Computed values

With PET-OMAD-S (machine-learned potential), we obtain for tetragonal YHfIr2 (P4/mmm) a shear modulus (Hill average) of 55.44 GPa, a Young's modulus (Hill average) of 149.2 GPa, an elastic constant C11 of 213.8 GPa, an elastic constant C12 of 123.2 GPa, an elastic constant C13 of 136.2 GPa and an elastic constant C33 of 234.7 GPa.

With PET-MAD-S 1.6 (machine-learned potential), we obtain for La2Ta4Si3GeC2 (I4mm) a shear modulus (Hill average) of 83.78 GPa, a Young's modulus (Hill average) of 209.1 GPa, a highest zone-centre vibration of the computed cell of 737.4 cm⁻¹, an energy of mixing from LaTa2Si2C and LaTa2Ge2C in the P4/mmm structure of -1.010 meV/atom, a Poisson's ratio (Hill average) of 0.248 and a longitudinal speed of sound in a polycrystal of 5.173 km/s.

Calculations on orthorhombic Al2BiSbO8 (Cmmm) with MACE-MPA-0 (machine-learned potential) yield a shear modulus (Hill average) of 101.7 GPa, a Young's modulus (Hill average) of 258.5 GPa, a Poisson's ratio (Hill average) of 0.271, a longitudinal speed of sound in a polycrystal of 7.125 km/s, a transverse speed of sound in a polycrystal of 3.994 km/s and an elastic Debye temperature of 592.8 K.

With PET-MAD-S 1.6 (machine-learned potential), we obtain for tetragonal Al2SbP (P-4m2) a shear modulus (Hill average) of 35.17 GPa, a Young's modulus (Hill average) of 88.87 GPa, an energy of mixing from AlP and AlSb in the F-43m structure of 82.17 meV/atom, a Poisson's ratio (Hill average) of 0.264, a longitudinal speed of sound in a polycrystal of 5.618 km/s and a transverse speed of sound in a polycrystal of 3.183 km/s.

Calculations on monoclinic MnPt2Cu6 (C2/m) with SevenNet-0 (machine-learned potential) (remark: not the ground state) yield a shear modulus (Hill average) of 36.29 GPa, a Young's modulus (Hill average) of 98.72 GPa, a Poisson's ratio (Hill average) of 0.360, a longitudinal speed of sound in a polycrystal of 3.757 km/s, a transverse speed of sound in a polycrystal of 1.757 km/s and an elastic Debye temperature of 250.7 K.

Calculations on orthorhombic Ag2In3Bi (Fmm2) with SevenNet-l3i5 (machine-learned potential) yield a shear modulus (Hill average) of 10.10 GPa, a Young's modulus (Hill average) of 28.24 GPa, a Poisson's ratio (Hill average) of 0.398, a longitudinal speed of sound in a polycrystal of 2.637 km/s, a transverse speed of sound in a polycrystal of 1.085 km/s and an elastic Debye temperature of 125.3 K.

With PET-OMAD-S (machine-learned potential), we obtain for tetragonal Y3CuZn2 (P4/mmm) a shear modulus (Hill average) of 31.11 GPa, a Young's modulus (Hill average) of 80.20 GPa, an elastic constant C11 of 92.86 GPa, an elastic constant C12 of 48.25 GPa, an elastic constant C13 of 49.53 GPa and an elastic constant C33 of 90.02 GPa.

Calculations on monoclinic Ca2LaInSeS3 (Pm) with MACE-MPA-0+D3(BJ) (machine-learned potential) yield a shear modulus (Hill average) of 20.75 GPa, a Young's modulus (Hill average) of 52.53 GPa, a highest zone-centre vibration of the computed cell of 242.6 cm⁻¹, an energy of mixing from Ca2LaInSe4 and Ca2LaInS4 in the P2/m structure of -1.616 meV/atom, a Poisson's ratio (Hill average) of 0.266 and a longitudinal speed of sound in a polycrystal of 3.926 km/s.

With DFT-PBEsol, we obtain for tetragonal Ti4Ru5Ge (P4/mmm) a shear modulus (Hill average) of 113.2 GPa, a Young's modulus (Hill average) of 293.0 GPa, an elastic constant C11 of 439.5 GPa, an elastic constant C12 of 132.8 GPa, an elastic constant C13 of 135.3 GPa and an elastic constant C33 of 445.9 GPa.

With PET-MAD-S 1.6 (machine-learned potential), we obtain for SrPd2GaSi (P4/nmm) a shear modulus (Hill average) of 30.62 GPa, a Young's modulus (Hill average) of 82.88 GPa, an elastic constant C11 of 137.9 GPa, an elastic constant C12 of 57.05 GPa, an elastic constant C13 of 81.19 GPa and an elastic constant C33 of 135.7 GPa.

With hybrid DFT (HSE06), we obtain for orthorhombic CsRb3Pd2H4 (Amm2) a shear modulus (Hill average) of 6.99 GPa, a Young's modulus (Hill average) of 18.03 GPa, an energy of mixing from Cs2PdH2 and Rb2PdH2 in the I4/mmm structure of 5.222 meV/atom, a Poisson's ratio (Hill average) of 0.290, a longitudinal speed of sound in a polycrystal of 2.433 km/s and a transverse speed of sound in a polycrystal of 1.324 km/s.

With PET-MAD-S 1.6 (machine-learned potential), we obtain for monoclinic Ba6Sr5CaMg4 (C2/m) a shear modulus (Hill average) of 8.14 GPa, a Young's modulus (Hill average) of 19.57 GPa, a highest zone-centre vibration of the computed cell of 154.9 cm⁻¹, an energy of mixing from Ba3Sr3Mg2 and Ba3Ca3Mg2 in the Immm structure of 1.009 meV/atom, a Poisson's ratio (Hill average) of 0.202 and a longitudinal speed of sound in a polycrystal of 2.725 km/s.

Calculations on Au3GeSb (P-1) with MACE-MPA-0 (machine-learned potential) (remark: doubtful) yield a shear modulus (Hill average) of 10.06 GPa, a Young's modulus (Hill average) of 28.80 GPa, a Poisson's ratio (Hill average) of 0.431, a longitudinal speed of sound in a polycrystal of 2.670 km/s, a transverse speed of sound in a polycrystal of 0.927 km/s and an elastic Debye temperature of 111.5 K.

With SevenNet-l3i5 (machine-learned potential), we obtain for tetragonal VMn2Zn (P4/mmm) (remark: doubtful: it relaxed to a cell whose proportions differ from the given one's by over 8%) a shear modulus (Hill average) of 45.89 GPa, a Young's modulus (Hill average) of 123.3 GPa, an elastic constant C11 of 207.8 GPa, an elastic constant C12 of 130.8 GPa, an elastic constant C13 of 114.3 GPa and an elastic constant C33 of 123.2 GPa.

With Stillinger-Weber (force field), we obtain for Cd2HgS2Te (I-4m2) a shear modulus (Hill average) of 25.38 GPa, a Young's modulus (Hill average) of 65.94 GPa, an elastic constant C11 of 85.56 GPa, an elastic constant C12 of 32.90 GPa, an elastic constant C13 of 42.99 GPa and an elastic constant C33 of 83.82 GPa.

With PET-OMAD-S (machine-learned potential), we obtain for monoclinic SrCaScAgTe4 (P2/m) a shear modulus (Hill average) of 21.95 GPa, a Young's modulus (Hill average) of 56.65 GPa, a highest zone-centre vibration of the computed cell of 226.1 cm⁻¹, a Poisson's ratio (Hill average) of 0.290, a longitudinal speed of sound in a polycrystal of 3.640 km/s and a transverse speed of sound in a polycrystal of 1.978 km/s.

Calculations on rhombohedral Mg2TeCl2 (R-3m) with rVV10 yield a shear modulus (Hill average) of 15.82 GPa, a Young's modulus (Hill average) of 39.95 GPa, an elastic constant C11 of 73.01 GPa and an elastic constant C12 of 23.22 GPa.

Calculations on rhombohedral Sc3VO6 (R3) with PET-OMat-S (machine-learned potential) yield a shear modulus (Hill average) of 72.70 GPa, a Young's modulus (Hill average) of 191.8 GPa, a highest zone-centre vibration of the computed cell of 627.9 cm⁻¹, an energy of mixing from V2O3 and Sc2O3 in the R-3c structure of 8.776 meV/atom, a Poisson's ratio (Hill average) of 0.319 and a longitudinal speed of sound in a polycrystal of 8.242 km/s.

Calculations on Pb4Cd2Te5Se (C2/m) with DFT (r2SCAN) yield a shear modulus (Hill average) of 21.58 GPa, a Young's modulus (Hill average) of 55.81 GPa, a Poisson's ratio (Hill average) of 0.293, a longitudinal speed of sound in a polycrystal of 3.094 km/s, a transverse speed of sound in a polycrystal of 1.675 km/s and an elastic Debye temperature of 175.6 K.

Calculations on tetragonal MoIr6Ga (P4/mmm) with PET-MAD-S 1.6 (machine-learned potential) yield a shear modulus (Hill average) of 145.0 GPa, a Young's modulus (Hill average) of 367.7 GPa, an elastic constant C11 of 494.3 GPa, an elastic constant C12 of 99.22 GPa, an elastic constant C13 of 187.6 GPa and an elastic constant C33 of 440.4 GPa.

Calculations on rhombohedral ZrTeHI (R3m) with DFT (LDA) yield a shear modulus (Hill average) of 26.05 GPa, a Young's modulus (Hill average) of 64.32 GPa, an elastic constant C11 of 139.4 GPa, an elastic constant C12 of 33.75 GPa and an elastic constant C13 of 10.92 GPa.

Calculations on orthorhombic MgCdZn3Te5 (Imm2) with PET-MAD-S 1.6 (machine-learned potential) yield a shear modulus (Hill average) of 19.24 GPa, a Young's modulus (Hill average) of 50.12 GPa, a Poisson's ratio (Hill average) of 0.303, a longitudinal speed of sound in a polycrystal of 3.602 km/s, a transverse speed of sound in a polycrystal of 1.916 km/s and an elastic Debye temperature of 203.4 K.

With DFT-PBEsol, we obtain for hexagonal FrMnBr3 (P6_3/mmc) (remark: not the ground state) a shear modulus (Hill average) of 6.91 GPa, a Young's modulus (Hill average) of 17.93 GPa, an elastic constant C11 of 26.02 GPa, an elastic constant C12 of 9.34 GPa, an elastic constant C13 of 5.87 GPa and an elastic constant C33 of 40.40 GPa.

With SevenNet-l3i5 (machine-learned potential), we obtain for hexagonal CsRbLa2O4 (P-6m2) a shear modulus (Hill average) of 27.09 GPa, a Young's modulus (Hill average) of 71.09 GPa, an elastic constant C11 of 136.8 GPa, an elastic constant C12 of 54.67 GPa, an elastic constant C13 of 26.28 GPa and an elastic constant C33 of 96.11 GPa.

With PET-OMat-S (machine-learned potential), we obtain for MoNi2 (P6/mmm) a shear modulus (Hill average) of 84.83 GPa, a Young's modulus (Hill average) of 226.5 GPa, an elastic constant C11 of 391.4 GPa, an elastic constant C12 of 191.6 GPa, an elastic constant C13 of 108.4 GPa and an elastic constant C33 of 460.9 GPa.

With MACE-MPA-0 (machine-learned potential), we obtain for rhombohedral Mg4IrCu2 (R-3m) a shear modulus (Hill average) of 27.30 GPa, a Young's modulus (Hill average) of 71.26 GPa, an elastic constant C11 of 106.9 GPa, an elastic constant C12 of 65.22 GPa, an elastic constant C13 of 26.84 GPa and an elastic constant C33 of 103.2 GPa.

With PET-OMat-S (machine-learned potential), we obtain for tetragonal Zr2Co2Al (P4/mbm) a shear modulus (Hill average) of 43.55 GPa, a Young's modulus (Hill average) of 118.2 GPa, an elastic constant C11 of 182.7 GPa, an elastic constant C12 of 102.0 GPa, an elastic constant C13 of 123.4 GPa and an elastic constant C33 of 175.4 GPa.

With MACE-MPA-0+D3(BJ) (machine-learned potential), we obtain for monoclinic WMoSSe3 (P2/m) a shear modulus (Hill average) of 30.40 GPa, a Young's modulus (Hill average) of 75.52 GPa and a Poisson's ratio (Hill average) of 0.242.

With MACE-MPA-0 (machine-learned potential), we obtain for hexagonal Sc3Pd2Zn3 (P-62m) a shear modulus (Hill average) of 31.47 GPa, a Young's modulus (Hill average) of 82.69 GPa, an elastic constant C11 of 109.8 GPa, an elastic constant C12 of 52.68 GPa, an elastic constant C13 of 60.08 GPa and an elastic constant C33 of 101.4 GPa.

With MEAM (force field), we obtain for monoclinic Pt3Ni7 (C2/m) a shear modulus (Hill average) of 83.18 GPa, a Young's modulus (Hill average) of 220.6 GPa, a Poisson's ratio (Hill average) of 0.326, a longitudinal speed of sound in a polycrystal of 4.872 km/s, a transverse speed of sound in a polycrystal of 2.477 km/s and an elastic Debye temperature of 359.0 K.

Calculations on Ga2Al2P3Sb (P3m1) with DFT-PBEsol yield a shear modulus (Hill average) of 37.24 GPa, a Young's modulus (Hill average) of 95.64 GPa, an elastic constant C11 of 124.8 GPa, an elastic constant C12 of 54.90 GPa and an elastic constant C13 of 37.66 GPa.

With PET-OMat-S (machine-learned potential), we obtain for cubic Sc4Ir3RhPt4Zn4 (P-43m) a shear modulus (Hill average) of 36.19 GPa, a Young's modulus (Hill average) of 101.0 GPa, a highest zone-centre vibration of the computed cell of 290.0 cm⁻¹, an energy of mixing from ScRhPtZn and ScIrPtZn in the F-43m structure of 0.033 meV/atom and a Poisson's ratio (Hill average) of 0.395.